Task: estimate the r²SCAN+D3(BJ)-ATM result for silver on the yttrium site (Ag_Y) in beta-Y2Si2O7 (C2/m) (1-in-6 replacement) (remark: doubtful: it includes the strain energy of another functional's geometry).
Answer: substitution energy 11.54 eV

Task: estimate the PET-OMat-S (machine-learned potential) result for molybdenum on the silicon site (Mo_Si) in C54-TiSi2 (1-in-24 replacement).
Answer: substitution energy 1.40 eV

Task: estimate the r²SCAN+SOC result for B substituting for Ge in stannite Cu2CdGeSe4 (I-42m) (1 in 8) (remark: doubtful: it includes the strain energy of another functional's geometry).
Answer: substitution energy 0.79 eV

Task: estimate the PET-MAD-S 1.6 (machine-learned potential) result for cadmium on the indium site (Cd_In) (6-fold site) in In3S4 (I4_1/amd) (1-in-12 replacement) (remark: doubtful).
Answer: substitution energy -0.80 eV

Q: What does DFT (r2SCAN) give for copper on the cobalt site (Cu_Co) (next to 12 Co) in IrCo7 (Fm-3m) (1-in-28 replacement)?
A: The substitution energy is 0.30 eV.

Task: estimate the DFT (PBEsol) result for strontium on the sodium site (Sr_Na) in NaBaAgSnSe4 (I-4) (1-in-4 replacement).
Answer: substitution energy -0.83 eV

Q: What does r²SCAN+SOC give for gallium on the silicon site (Ga_Si) in Ni6BSi2 (P31m) (1-in-6 replacement)?
A: The substitution energy is 0.74 eV.

Q: What does PET-OMat-S (machine-learned potential) give for nickel on the zinc site (Ni_Zn) (8-fold site) in Pd4Zn2SnGe (P4/mmm) (1-in-8 replacement)?
A: The substitution energy is 0.73 eV.

Q: What does hybrid DFT (HSE06) give for tantalum on the zirconium site (Ta_Zr) in HfZrIr4Zn2 (P4/mmm) (1-in-4 replacement)?
A: The substitution energy is 0.81 eV.

Task: estimate the PET-MAD-S 1.6 (machine-learned potential) result for silver on the magnesium site (Ag_Mg) in Ca2MgZn3 (P6_3/mmc) (1-in-6 replacement).
Answer: substitution energy -0.37 eV

Q: What does hybrid DFT (HSE06) give for Pb substituting for Ga in Ca2GaAl (Cmcm) (1 in 8) (remark: doubtful: it includes the strain energy of another functional's geometry)?
A: The substitution energy is 0.02 eV.

Task: estimate the MACE-MPA-0 (machine-learned potential) result for gallium on the boron site (Ga_B) in AlBNP (Pmc2_1) (1-in-8 replacement).
Answer: substitution energy 0.17 eV